Simulation summary

BaMnPoO6 [P312, trigonal] | r2SCAN | electrons per atom (filled shells, O 2p): 5.0 | band centre from the valence band top (filled shells, O 2p): -2.12 eV
TiPd5Al [P4/mmm, tetragonal] | r2SCAN | states at the Fermi level per eV per atom of its element (Ti 3d): 0.48 | states at the Fermi level per eV per atom of its element (Pd 4d): 0.057 | states at the Fermi level per eV per atom of its element (Al 3p): 0.16